Simulation summary

| formula | space group | case | functional | remark | result |
|---|---|---|---|---|---|
| molybdenum monocarbide | P$\bar{6}$m2 | Rh in an interstitial position (Rh$_{\mathrm{i}}$) | PBEsol on r2SCAN geometries | not checked against measurements; it pushes an atom of C off its site | solution energy (against bulk Rh) 8.88 eV |
| tantalum disilicide | P6$_2$22 | bound P–vacancy pair, with the vacancy on the Ta site,, P with 7 Si and 2 Ta neighbors, incl. vacancy formation, μ_P from PH$_3$ with H$_2$ released, μ_Ta from pure Ta | RPBE on rescaled r2SCAN geometries | not checked against measurements | solution energy (without zero-point energy) 4.23 eV; solution energy (with zero-point energy from r2SCAN) 4.04 eV |
| rhodium silicide | Pnma | Ti in an interstitial position (Ti$_{\mathrm{i}}$) | PBEsol on r2SCAN geometries | not checked against measurements | solution energy (against bulk Ti) 2.85 eV |
| tungsten | Pm$\bar{3}$n | S–vacancy complex, ground-state W vacancy site, 8 W around S, vacancy formation counted, S reference gas-phase S$_2$ | r2SCAN+rVV10 on rescaled r2SCAN geometries | not checked against measurements | solution energy (without zero-point energy) 1.36 eV; solution energy (with zero-point energy from r2SCAN) 1.39 eV |
| Nb$_4$N$_3$ | I4/mmm | In substituting for N (In$_{\mathrm{N}}$), most stable of the symmetry-inequivalent sites | RPBE on r2SCAN geometries | not checked against measurements | solution energy (against bulk In and N2) 9.29 eV |
| tantalum nitride | P$\bar{6}$m2 | Ge substituting for N (Ge$_{\mathrm{N}}$) | optB86b-vdW on r2SCAN geometries | not checked against measurements; may not be converged with the cell's size | solution energy (against bulk Ge and N2) 6.92 eV |
| titanium disilicide | Cmcm | Re substituting for Ti (Re$_{\mathrm{Ti}}$), chemical-potential range limited by precipitation of the pure elements or by vacancies forming spontaneously, without other compounds as competing phases | optB86b-vdW on r2SCAN geometries | not checked against measurements | solution energy (Ti-rich, Re from bulk Re) 2.38 eV; solution energy (Si-rich, Re from bulk Re) 0.68 eV |
| zirconium disilicide | Cmcm | Be in an interstitial position (Be$_{\mathrm{i}}$) | r2SCAN | not checked against measurements | solution energy (against bulk Be) 0.90 eV |